DFT results

- trigonal LaIrSbO6 [#149], (11-20) surface plane, 10.6 Å slab: MACE-MPA-0 (machine-learned potential) E_surf 1.18 J m-2
- tetragonal Zr2FeSi2 [#127], (100) surface plane, 12.3 Å slab: PET-OMat-S (machine-learned potential) E_surf 2.10 J m-2
- Y2PdAuAl4 [Amm2], (010) surface, 4.3 Å film: GGA-PBEsol E_surf 1.55 J m-2
- trigonal HfZr2TiN4 [#156], (11-20) surface plane, 4.6 Å slab: r²SCAN E_surf 2.57 J m-2
- orthorhombic In2Al [#70], (010) surface plane, 9.7 Å slab: GGA-PBEsol E_surf 0.59 J m-2
- tetragonal Zr2NbIn [#123], (110) surface plane, 5.0 Å slab: rMS-RPBEl (remark: doubtful: it includes the strain energy of another functional's geometry) E_surf 1.57 J m-2
- Hf2N2Se [P63/mmc], (11-20) surface, 5.4 Å film: GGA-PBEsol E_surf 1.48 J m-2
- cubic MgNi2Al [#225], (110) surface plane, 8.3 Å slab: DFT-LDA (remark: doubtful: it includes the strain energy of another functional's geometry) E_surf 1.85 J m-2
- NaCdAs [F-43m], (110) surface, 18.4 Å film: HISS (remark: doubtful: it includes the strain energy of another functional's geometry) E_surf 0.39 J m-2
- hexagonal YbCuBi [#186], (10-10) surface plane, 15.9 Å slab: GGA-PBEsol E_surf 1.08 J m-2
- tetragonal FePd2Cu [#123], (110) surface plane, 5.8 Å slab: SevenNet-0 (machine-learned potential) E_surf 1.31 J m-2
- rhombohedral HfTaNb2C4 [#160], (11-20) surface plane, 6.3 Å slab: PET-MAD-S 1.6 (machine-learned potential) E_surf 3.50 J m-2
- orthorhombic NbNiGe [#62], (100) surface plane, 12.5 Å slab: DFT-LDA (remark: doubtful: it includes the strain energy of another functional's geometry) E_surf 3.12 J m-2
- monoclinic NiV2Se4 [#12], (010) surface plane, 5.0 Å slab: SG4 (remark: doubtful: it includes the strain energy of another functional's geometry) E_surf 0.63 J m-2
- tetragonal LaYAu4 [#123], (101) surface plane, 10.4 Å slab: r2SCAN+rVV10 E_surf 1.41 J m-2
- tetragonal SrAg2GaGe [#107], (100) surface plane, 6.7 Å slab: r²SCAN (remark: doubtful: it includes the strain energy of another functional's geometry) E_surf 0.94 J m-2